Simulation summary

Compound & Space group & Case & Theory & Remark & Result \\
\hline
bare (100) face of Ge with tilted dimers in p(2×2) periodicity & - & recoil ejection of Ge from the surface, kick along the outward normal to the Ge atom, which has 4 Ge-Ge bonds to the surface and lies 1.62 Å below the highest atom, 1.28 nm² cell at 0 K & r²SCAN & this method missed its lab check on differences between elements' cohesive energies & neutral Ge removal energy at frozen geometry 6.61 eV \\
CH2CCHCH* dissociation to CH2CCHC* + H* on Si-terminated PtSi(011) (cell axes ordered b < a < c) & - & - & harmonic transition-state theory on RPBE//rev-vdW-DF2 & - & log10 k_fwd (s⁻¹) at 200 °C -11.9; log10 k_fwd (s⁻¹) at 300 °C -7.5; log10 k_fwd (s⁻¹) at 400 °C -4.4; log10 of the site-normalized backward rate constant in s⁻¹ at unit coverages, 300 °C 2.3 \\
reaction CN* → C* + N* on Rh(111) precovered with 5.0 CH3C per nm² & - & supercell area of 1.01 nm² & rev-vdW-DF2 & this method missed its lab check on clean surfaces' barriers; the barrier may be too low, as DFT didn't follow the whole path & Ea from the adsorbed reactant 1.94 eV; reverse activation barrier from the separately adsorbed products 1.91 eV; ΔEa,app (covered − clean), with gas-phase reference states 0.36 eV \\
PdSe & P4_2/m & relaxed using the r2SCAN functional & r²SCAN + Boltzmann transport with a constant relaxation time & this method missed its lab check on Hall coefficients for a constant mean free path; its Fermi surface is small, so slight doping could change this greatly; it has a gap, or nearly one, in some functional, so may be no metal & ordinary Hall coefficient for B ∥ a and ωcτ ≪ 1 at 295 K (RH < 0 for electrons) -584 ×10⁻¹⁰ m³/C; RH (ordinary, B → 0, B ∥ c, T = 295 K, negative if electron-like) -637 ×10⁻¹⁰ m³/C; ordinary RH at 295 K (low-field limit, directional average, negative if electron-like) -602 ×10⁻¹⁰ m³/C \\
amorphous SiO2 with 4.1 OH per nm², carrying the product of O-H* + Ru(EtCp)(dmpd) → O-Ru(EtCp)* + Hdmpd & - & reaction Ru(EtCp)* + H2 → RuH(EtCp)* + H* (with that H on an atom that held the fragment), surface cell area 1.45 nm² & HSE06-D3(BJ)//r²SCAN+rVV10 & not checked against measurements; one patch of a glass that a learned potential made; the precursor's own reaction is doubtful; the reference surface isn't in its lowest form; the reference surface relaxed to a lower form; the slab has a lower form & ΔE‡ (from the adsorbed state) 0.84 eV; transition-state energy referenced to the reactants at infinite separation 0.44 eV \\
gaseous Ta(NtBu)(OH)2 & - & name: (tert-butylimido)dihydroxotantalum & ωB97M-V//ωB97X-D3(BJ) & - & E(cation//cation) − E(cation//neutral) -0.51 eV; energy change of the anion on relaxation from the neutral geometry -0.06 eV \\
TiO2/HfO2 superlattice (rutile phase, (100) stacking) & - & Pc phase at zero stress, repeating sequence of 2 and 2 cation layers, referred to the undistorted rutile axes & PBEsol on r²SCAN+rVV10 geometries & not checked against measurements & average Born effective charge of O along the a axis -2.84 e; average Born effective charge of O along the b axis -2.88 e; average Born effective charge of O along the c axis -3.11 e \\
tetragonal (P42/nmc) phase of Hf0.5Zr0.5O2 doped with Sr on 6.25% of cation sites, with 3.12% of the O sites vacant for charge compensation & - & in-plane lattice fixed to the polar phase's (001) plane at -2% biaxial strain, most stable orientation of this phase, one Hf15Zr15Sr2O62 special quasirandom structure & HSE06 on r²SCAN+rVV10 geometries & not checked against measurements; the tetragonal cell is distorted, and is tetragonal only on average & calculated bandgap (counting any defect levels) 5.51 eV \\
amorphous Si3N4 with 4.3×10¹⁴ cm⁻² NH2 and 4.3×10¹⁴ cm⁻² NH & - & reaction [C4H7O2]* + MoO2Cl2 → Cl* + [C4H7O2]MoO2Cl at a full inhibitor layer of butanoic acid (bound by nPrCOOH + NH2* → C4H7O2* + NH3; 4.3 per nm²), A = 1.16 nm², P = 10 Pa & transition-state theory on rev-vdW-DF2//r²SCAN+rVV10 & not checked against measurements; a higher saddle may lie on the way; from a constrained structure, not a true saddle; its edge-sharing tetrahedra may be unusually reactive; one patch of a glass that a learned potential made; other bonds change too; the slab has a lower form; the true top may be higher; with estimated vibrations & log10 of the net turnover frequency in s⁻¹ at 250 °C, neglecting competing reactions -24.5; log10 of the net turnover frequency in s⁻¹ at 400 °C, neglecting competing reactions -19.1; log10 of the net turnover frequency in s⁻¹ at 550 °C, neglecting competing reactions -15.7 \\
the reaction Ti(CH2)* → Ti* + CH2* on N/Ti-terminated TiN(100) & - & - & harmonic transition-state theory on optB88-vdW//rev-vdW-DF2 & the same calculation in rev-vdW-DF2 missed its lab check on barriers & log10 k_fwd (s⁻¹) at 200 °C -9.1; log10 k_fwd (s⁻¹) at 300 °C -5.5; log10 k_fwd (s⁻¹) at 400 °C -3.0; log10 of the site-normalized backward rate constant in s⁻¹ at unit coverages, 300 °C 10.7 \\
amorphous In-Ga-Zn oxide (In:Ga:Zn = 4:2:3) & - & O atom (bonded to 3 In and 1 Zn; 3.04 Å from the defect) at an O vacancy holding one H (charge -1; as H on metal; the missing O was bonded to 2 In and 1 Ga; nearest metals Ga at 1.7 Å, In at 2.1 Å, Zn at 2.7 Å, In at 3.4 Å and Zn at 3.5 Å) & HSE06 on r²SCAN geometries & such values missed their lab check; a learned potential made the glass; it may ionize in a larger cell; metals trap two of the electrons, and in HSE06 such forms are almost never as stable as charge +1; includes a lasting rearrangement of the glass; the sign means little, as η is near 1 & oxygen-17 quadrupolar coupling C_Q 2.41 MHz \\
zinc-blende AlP & F-43m & Sb on P's site, neutral, 1e20 defects/cm³ & r²SCAN + T-matrix and Boltzmann transport & this method missed its lab check & mean phonon scattering rate at 1 THz due solely to defect-induced IFC changes 0.011 ns⁻¹; mean phonon scattering rate at 1.5 THz due solely to defect-induced IFC changes 0.070 ns⁻¹; mean phonon scattering rate at 2 THz due solely to defect-induced IFC changes 0.31 ns⁻¹; mean phonon scattering rate at 3 THz due solely to defect-induced IFC changes 4.0 ns⁻¹; mean phonon scattering rate at 4 THz due solely to defect-induced IFC changes 30 ns⁻¹; mean phonon scattering rate at 6 THz due solely to defect-induced IFC changes 29 ns⁻¹ \\
an O vacancy near the interface of HfO2/SiO2 on Si(110) & - & 4.8 Å into the amorphous HfO2 from interface 2, the first interface of SiO2 with HfO2, at a site bonded to 3 Hf, Fermi level at the VBM of Si, against O2 molecules & r²SCAN & one site in one model; not converged with the cell's size; a lower structure may be missing; not checked against measurements & defect formation energy in charge state +2 4.87 eV \\
gas-phase reaction Si(OCH3)3(CH2CH2CH3) + C6H5OH → Si(OCH3)2(OC6H5)(CH2CH2CH3) + CH3OH & - & second reactant: a molecular model of a phenolic hydroxyl; surface modeled: an oxidised carbon mask, or a resist & ωB97X-D3(BJ) & - & d(Si-O) for the reacting bond of reactant 1 1.64 Å; Mayer bond order (MBO) of the reactive Si–O bond in the first reactant 1.21; Hirshfeld charge q_Si in reactant 1 0.51 e; r(H-O) for the reacting bond of reactant 2 0.96 Å; second-reactant Mayer bond order for the H–O bond that undergoes reaction 0.96 \\
wurtzite-type GaN with lutetium substituted on 16.7% of the cation sites & - & (0001) thin film under -3% biaxial strain, one quasirandom Ga40Lu8N48 supercell & r²SCAN+rVV10 & not checked against measurements & lattice parameter a 3.167 Å; lattice constant c 5.350 Å \\
graphite(0001) & - & one impact of a neutral 5 eV Ar atom, incident at 60° from the normal, on a line that passes 1.62 Å from C at the top and 0.99 Å from C at the top, slab at 0 K, at the moment of the greatest force on the projectile & r²SCAN+rVV10 on r²SCAN geometries & not checked against measurements; one trajectory, not a mean & potential energy referenced to the undisturbed surface and a distant projectile 0.86 eV \\
dissociation of adsorbed WOCl into WCl* and O* on Si-terminated t-WSi2(112) (tetragonal) & - & - & r²SCAN+rVV10//rev-vdW-DF2 & this method puts whole depositions too far uphill; the surface itself rearranges & ΔE_rxn (species adsorbed separately) 0.00 eV \\
AlN (wurtzite), Zn content 4.17% and Ti content 4.17% of cation sites & - & no applied stress, one SQS realization with cell contents Al44Zn2Ti2N48, uniformly poled (one domain) & HSE06 & not checked against measurements & e33 piezoelectric coefficient 1.56 C m⁻²; e31 piezoelectric coefficient -0.57 C m⁻²; e15 piezoelectric coefficient -0.29 C m⁻²; e31,f -1.07 C m⁻² \\
amorphous InGaZnO4 & - & Ga atom (bonded to 5 O; 3.86 Å from the defect) at an O vacancy (charge +2; the missing O was bonded to 1 In and 3 Zn; nearest metals Zn at 2.0 Å, In at 2.2 Å, Zn at 2.4 Å, Zn at 2.7 Å and Zn at 3.3 Å) & r²SCAN & such values missed their lab check; a learned potential made the glass; includes a lasting rearrangement of the glass & ⁷¹Ga NMR quadrupolar coupling parameter C_Q 5.8 MHz; η (EFG) 0.80 \\
monoclinic HfO2 & P21/c & C on O's site next to C on O's site, charge 0, on the O site with 4 Hf at 2.14 to 2.25 Å and the O site with 3 Hf at 2.04 to 2.14 Å, atom: C with 1 C at 1.39 Å and 3 Hf at 2.16 to 2.39 Å, part of the defect & PBEsol ΔSCF on r²SCAN geometries & such values missed their lab check & C 1s core-level binding energy shift relative to interstitial C in charge state +4 -8.57 eV \\
the aqueous reaction H2O + Si(OH)(SiH3)2(OSiH3) → Si(OH)2(SiH3)(OSiH3) + SiH4 & - & undissociated molecules at 1 mol/L in pure water, no explicit solvent & LC-ωPBE-D3(BJ)/SMD//B3LYP-D4 & checked against only a few measurements & reaction Gibbs energy ΔrG at 25 °C -113.3 kJ mol⁻¹ \\
PH(SiH3)(g) dissociating to PH(g) and SiH3(g) & - & - & CCSD(T)//ωB97X-D3(BJ) & not checked against measurements & 0 K bond dissociation energy 2.77 eV \\
gaseous RhI4 & - & name: rhodium tetraiodide & CCSD(T)//ωB97X-D3(BJ) & not checked against measurements; a ground state's spin is unsure; probably a little low, as the bonds to iodine come out too short & VDE of the anion 4.13 eV \\
AlN & P6_3mc & ordered Sc-for-Al substitution (1 per 6 Al sites), wurtzite phase, neutral Al5ScN6 cell with P31m symmetry, under uniaxial tensile stress in the [0001] direction & r²SCAN & - & energy relative to the unstrained structure at 15% tensile strain 197.6 meV per atom; energy relative to the unstrained structure at 16% tensile strain 220.3 meV per atom; energy relative to the unstrained structure at 17.5% tensile strain 257.3 meV per atom \\